compound	system	method	remark	result
bare Ru(0001) slab	C atom (bonded to H and 2 C, and to 2 Ru of the surface; one of 3 alike) of intact adsorbed Mo(C6H6)2, surface coverage 0.99 nm⁻²	PBEsol ΔSCF on r2SCAN+rVV10 geometries	its lab check passed, but had no case like this; partly dissociated, with a bond stretched by over 18%; at best metastable, as a reacted form is lower	C 1s core-level binding energy relative to E<sub>F</sub> (calibrated against one experimental peak) 284.90 eV
F-terminated Si(100)-(2×1) (one F per dimer atom)	C atom (in C5H13AlO; bonded to 3 H and Al; one of 2 alike) of reacted AlMe2(OiPr) (turned into C5H13AlFO (with F from the slab, on Si)), surface coverage 0.85 nm⁻²	r2SCAN ΔSCF on r2SCAN+rVV10 geometries	its lab check passed, but had no case like this; other products may be lower	C 1s binding energy (referenced to the vacuum level of the adsorbate-free surface, calibrated to one measured line) 288.87 eV